DFT results

tetragonal La$_{4}$AgGa$_{3}$ (space group P4/mmm) by r2SCAN meta-GGA → field gradient Vzz (La) 2.75 ×10²¹ V/m², field gradient's asymmetry (La) 0.55, quadrupole coupling size (La) 13.7 MHz, highest NQR line (La) 2.85 MHz, field gradient Vzz (Ag) -0.62 ×10²¹ V/m², field gradient's asymmetry (Ag) 0.00